Computed values

Within DFT (PBEsol), an InGaAlAs3(11-20) slab (P3m1) (8.2 Å film) is found to have a theoretical smallest valence-to-conduction band gap at the same k-point of 1.285 eV.

Within DFT (PBE), a film with its surfaces parallel to the (100) planes of NbSiAs (about 10 Å thick, with Sn for the outermost As) is found to have a density of electronic states g(E) within roughly 0.2 eV on either side of the Fermi level of 0.499 states/eV per atom.

Gallium-site zinc (Zn_Ga) in ScInGaN3 (P3m1) (1 in 4) was studied in DFT (PBEsol), where its substitutional energy equals 1.55 eV.

B3C6PN2 (P1) was studied in HSE06@PBE, where its theoretical width of the largest electronic gap close to EF equals 2.801 eV and its theoretical HOMO-LUMO energy gap ΔEHL equals 2.801 eV.

a Fe4Co(001) slab (C2/c) (4.4 Å film) was studied in revPBE (remark: doubtful), where its density of electronic states g(E) within roughly 0.2 eV on either side of the Fermi level equals 2.286 states/eV per atom.

a MgIn(101) slab (P4/mmm) (13.1 Å film) was studied in DFT (PBEsol), where its density of electronic states g(E) within roughly 0.2 eV on either side of the Fermi level equals 0.470 states/eV per atom.

Within WC, a MnSnGe(100) slab (P4/nmm) (4.3 Å film) (remark: not the ground state) is found to have a theoretical E_gap of 0.00 eV.

ZrTiN2 (R-3m) was studied in DFT (PBE), where its density of electronic states g(E) within roughly 0.4 eV on either side of the Fermi level equals 0.366 states/eV per atom.